compound	space group	method	formation energy per atom [eV per atom]
ordered Ba0.2Sr0.8S	Immm, no. 71	r²SCAN+rVV10	-2.47
C12H15NOS	P-1, no. 2	r²SCAN+rVV10	-0.13
Sr2CaMg3	P4/mmm	r2SCAN	-0.06
Sr2LaSe3	C2/m, no. 12	r²SCAN+rVV10	-2.30